First-principles data

Task: estimate the DFT (r2SCAN) result for an O vacancy near the interface of SiO2 on the polar faces of 4H-SiC (a-SiO2, 3.4 Å from interface 1 with the Si-terminated (0001) face of 4H-SiC, 2-Si-bonded site) (remark: one site in one model; a metastable level in HSE06; the same calculation in HSE06 missed its lab check).
Answer: ε(+2/+1) − E_VBM, 4H-SiC 0.71 eV and ε(+1/0) − E_VBM, 4H-SiC 0.23 eV

Task: estimate the hybrid DFT (HSE06) result for a carbon dangling bond back-bonded to three silicon atoms near the interface of Al2O3 with the (0001) face of 4H-SiC (1.1 Å deep in 4H-SiC, interface 2, C-face (000-1) 4H-SiC/Al2O3) (remark: one site in one model; this method failed its lab check).
Answer: ε(0/-1) − E_VBM, 4H-SiC 1.27 eV, EC − ε(0/-1) of 4H-SiC 1.87 eV, (0/-1) charge transition level above the a-Al2O3 VBM 3.74 eV and thermodynamic transition level (0/-1), energy below the conduction band minimum of amorphous Al2O3 1.70 eV